Computed values

tetragonal IrMo2O6 [P42/mnm] by r2SCAN → lowest energy among non-FM spin configurations, referenced to FM 6 meV per magnetic atom
orthorhombic WCrCo2B2(012) surface [Pmn21] by r2SCAN → E_surf 3.32 J m-2
Cu16Hg8Si7PoTe32 [P-42m] by HSEsol → net spin moment 0.00 μ_B/atom
tetragonal ordered In0.875Al0.125As [P-42m] by r2SCAN+rVV10 → ΔE_f -0.39 eV atom⁻¹